amorphous Ga-Zn oxide (Ga:Zn = 2:1), O atom (bonded to 2 Ga; 2.51 Å from the defect) at interstitial H (charge -1; as H on metal; nearest metals Ga at 1.6 Å, Ga at 2.5 Å, Ga at 2.9 Å, Ga at 3.0 Å and Ga at 3.2 Å) / r²SCAN (remark: such values missed their lab check; a learned potential made the glass; usually not the lowest form at this charge) / electric quadrupole coupling constant C_Q of the O-17 nucleus: -5.33 MHz / electric field gradient asymmetry parameter: 0.53
a-In-Ga-O (In:Ga = 1:5) containing an O_i defect, at a site where it rests at charge 0 as a peroxide ion, with O bonded to Ga at 1.97 Å, Ga at 2.01 Å, and O bonded to Ga at 1.92 Å, Ga at 2.02 Å / HSE06 (relaxed in HSE06) (remark: a learned potential made the glass; not checked against measurements, and a related check on crystals missed; one site in one model; includes a lasting rearrangement of the glass) / E(-2/0) - E<sub>VBM</sub>: 1.60 eV
Al-Sb bond oxidation in an aqueous medium with Br₂ as the oxidizing agent (AlSb represented by an AlCl₂(H₂O)-SbH₂ cluster), 3 additional explicit water molecules, 1 M etchant, single-step oxidation / LC-ωPBE-D3(BJ)/SMD//B3LYP-D4 (remark: this method missed its lab check; the change with temperature is unreliable; rough, as its top isn't a saddle; the metal has fewer neighbors than in many solids, so may react far more easily than its film; the metal may hold too few waters; ωB97M-V's barriers on metals are below measured ones) / log10 of the Eyring rate constant per bond (s⁻¹) at 80 °C and 1 M etchant: 10.3
gas-phase dissociative ionization e⁻ + Mg(NMe2)2 → Mg(NMe2)⁺ + NMe2 + 2 e⁻ / CCSD(T)//ωB97X-D3(BJ) (remark: not checked against measurements; a ground state's spin is unsure) / thermodynamic energy threshold E<sub>thr</sub> at 0 K: 9.95 eV
bare (0001)-oriented β-Si<sub>3</sub>N<sub>4</sub> surface, O atom (in C3H7O; bonded to C, and to Si of the surface) of reacted AlMe2(OiPr) (split into Al (on N), 2 × CH3 (on Si) and C3H7O (on Si)), coverage 0.67 per nm² / r2SCAN ΔSCF on r2SCAN+rVV10 geometries (remark: not checked against measurements; the surface is metastable, as it has a lower form; other products may be lower) / O 1s binding energy shift relative to O bonded to C and Al in gas-phase AlMe2(OiPr): 0.64 eV / initial-state part of the O 1s shift (relative to O bonded to C and Al in gaseous AlMe2(OiPr)): 1.88 eV / final-state (screening) part of the O 1s shift (relative to O bonded to C and Al in gaseous AlMe2(OiPr)): -1.24 eV
Al<sub>0.25</sub>Ga<sub>0.75</sub>As grown pseudomorphically on GaAs(001), Ga atom (bonded to 4 As at 2.44 to 2.49 Å; 2.5 Å from the defect's centre; 6.3 Å into the Al0.25Ga0.75As from the interface) at interstitial H (charge -1; 4.8 Å into the Al0.25Ga0.75As from the interface) in a stack / HSE06 ΔSCF (remark: atoms' shifts narrowly missed their lab check; one small model of the interface; the alloy is an ordered stand-in; includes this model's interface dipole) / E<sub>B</sub>(Ga 2p) − ⟨E<sub>B</sub>⟩(Ga 2p inside defect-free GaAs): -0.33 eV
the second intermediate in the aqueous oxidation of the Al-As bond of Al(OH)2(H2O)-AsH2 (a cluster model of AlAs) by H2O2, 3 further explicit waters, etchant at 1 mol/L, multistep oxidation; at this point: with the bond whole and a new group other than water on the metal / ωB97M-V/SMD//B3LYP-D4 / Wiberg bond index of the Al–As bond to the leaving group: 0.86 / intrinsic atomic orbital (IAO) charge on the Al center: 1.30 e / IAO atomic charge on the departing As atom: -0.28 e
thermal ALD of Rh on Rh(211) from Rh(cod)Cp, then H2, doses: 10 Pa for 2 s then 100 Pa for 10 s, with 5 s purges, cod: 1,5-cyclooctadiene / a mean-field microkinetic model on rev-vdW-DF2 (worse than guessing on published processes) (remark: this model missed its lab check; every site acts as a step edge in the model; the precursor already loosens a ligand as it lands; the model has no sink for the precursor's carbon, so any that stays limits growth; no growth of Rh, with solid C favoured; that may be false, as this functional puts deposition too far uphill) / net Rh atom uptake per ALD cycle at 200 °C: 0.00 atoms/nm²
the intermediate in the aqueous cleavage of the Si-O bond of Si(OSiH3)(OH)F-OSiH3 (a cluster model of SiO2) by H2PO4⁻, 3 further explicit waters, etchant at 1 mol/L, associative path; at this point: adduct / ωB97M-V/SMD//B3LYP-D4 / Wiberg bond index of the Si–O bond to the leaving group: 0.68 / intrinsic atomic orbital (IAO) charge on the Si center: 1.91 e / IAO atomic charge on the departing O atom: -1.02 e
AlGaSb<sub>2</sub> [P-4m2, no. 115], tungsten incorporated on the gallium sublattice (WGa), an ordered alloy / HSE06 / zero-phonon line for hole capture in charge state 0: 0.63 eV / lattice reorganization energy λ (h⁺ capture, initial q = 0): 0.09 eV / free-to-bound emission peak (radiative hole capture, initial q = 0): 0.54 eV / photoluminescence linewidth at room temperature for recombination of a valence-band hole with the defect in charge state 0: 0.16 eV
Si–F bond cleavage in Si(OH)<sub>3</sub>-F by H2O in aqueous solution, 2 further explicit waters, in pure water, associative path / ωB97M-V/SMD//B3LYP-D4 (remark: this method missed its lab check) / electronic energy change from the isolated reactants to the product complex: -20.7 kJ mol⁻¹
(101)-oriented α-cristobalite SiO<sub>2</sub> with surface fluorine at an areal density of 4.9 × 10¹⁴ cm⁻², recoil ejection of SiF from the surface, kick 50° from the outward normal at a random open azimuth to the group SiF as a whole, which has 3 Si-O bonds to the surface and whose Si lies 1.45 Å below the highest atom, 1.63 nm² cell at 0 K, one trajectory after a recoil of 29.55 eV / r2SCAN molecular dynamics / magnetic moment summed over the atomic spheres of the SiF at 90.76 fs: 0.10 Bohr magnetons